- NiScInO$_4$ in I4mm, at the lattice parameters of LaScNiO$_4$: PBEsol mean density of states in a window of roughly ±0.2 eV centred on E$_F$ 0.309 states/eV per atom, spin polarization ratio near the Fermi energy -47.86 %, maximum spin magnetic moment on a single atom 0.344 Bohr magnetons
- PtPdTe$_2$ in P$\bar{3}$m1, P = 1 GPa: PBE mean density of states in a window of roughly ±0.2 eV centred on E$_F$ 0.516 states/eV per atom
- CoAg2Cu in Pmm2: PBEsol mean density of states in a window of roughly ±0.2 eV centred on E$_F$ 0.952 states/eV per atom, spin polarization ratio near the Fermi energy -67.93 %, maximum spin magnetic moment on a single atom 1.624 Bohr magnetons
- ReSnS$_2$Se$_2$ in P2/m: rev-vdW-DF2 mean density of states in a window of roughly ±0.2 eV centred on E$_F$ 0.583 states/eV per atom